Calculated properties

RPBE run on oxygen interstitial impurity at the Σ75 asymmetric boundary in bcc tungsten ((3 4̄ 0)/(2 1̄1 10), 52.2° misorientation), number 1 of 117 candidate sites, most stable first, ranked by a machine-learned force field, solute areal density 0.66 nm⁻² (remark: not checked against measurements) finished: impurity segregation energy from the most stable site in the tungsten bulk (negative if the impurity is bound) = -3.45 eV